First-principles data

Cu₂ZnSiSSe₃ (space group No. 8), Ga_Zn, 1 in every 4 substituted by BLYP (remark: doubtful: it includes the strain energy of another functional's geometry) → substitution energy 0.88 eV
LaPtGa₂Al (space group No. 44), (100) surface, 12.8 Å slab by r²SCAN+SOC → work function 4.02 eV
Y₅S₆ (space group No. 12) by LDA (remark: doubtful: it includes the strain energy of another functional's geometry) → formation energy -2.33 eV per atom
NaGdSe₂ (space group No. 166) by PBEsol → net magnetic moment 1.75 μB per atom
Pt2BiTe3 (space group P-3m1), neutral Te-on-Bi antisite, 36-atom cell by r2SCAN → density of states within about 0.4 eV of the Fermi level 0.374 states/eV per atom
Hf₃ZrO (space group No. 166), Ti_Zr, 1 in every 7 substituted by PBEsol → density of states within about 0.4 eV of the Fermi level 0.756 states/eV per atom
La₂Ni₃AlGe₄ (space group No. 21), In_Ge (site 1 of 3), 1 in every 12 substituted by MACE-MPA-0 (machine-learned potential) → substitution energy 0.85 eV
RhPt₃ (space group No. 139), (100) surface, 7.8 Å slab by r2SCAN → density of states within about 0.2 eV of the Fermi level 1.562 states/eV per atom